Calculated properties

hydroxylated β-Ga$_2$O$_3$(010) (initially 5.8 terminal and 5.8 bridging OH/nm²) with 2.9 OH/nm² replaced by F, 1.37 nm² slab cell | r²SCAN+rVV10 (remark: from a provisional projection) | mean F-Ga ICOHP for added fluorine bonded to 1 Ga: -6.25 eV | average F–Ga ICOBI of added F atoms coordinated to 1 Ga: 0.55
restructured a-InGaZnO$_4$ with OH groups after adsorption of 5.2 HF molecules per nm², 1.16 nm² slab cell | r²SCAN+rVV10 (remark: a rebuilt layer, which a real surface needn't reach; from a provisional projection; one patch of a glass that a learned potential made) | mean F-Ga ICOHP for added fluorine bonded to 1 Ga: -6.07 eV | average F–Ga ICOBI of added F atoms coordinated to 1 Ga: 0.54